Calculated properties

Q: What does PET-OMat-S (machine-learned potential) give for TaWRu6 in P4/mmm?
A: The bulk elastic modulus is 276 GPa.

Q: What does PBEsol give for PbLa3As3S in P-6m2?
A: The volume is 33 Å^3/atom.

Q: What does r2SCAN give for PdNi2 in P-3m1?
A: The mean density of states in a window of roughly ±0.2 eV centred on E_F is 1.240 states/eV per atom, the mean Fermi speed is 3.015 10⁵ m/s, the spin polarization near the Fermi level is -75.49 % and the maximum atom-resolved spin moment is 0.850 μ_B.

Q: What does PW91 give for Ga3AlIn2N6 in P31m?
A: The conduction-band effective mass is 0.14 m_0.